CdCu2O4W (I4mm) / MS2 (remark: doubtful: it includes the strain energy of another functional's geometry) / enthalpy of formation -0.79 eV per atom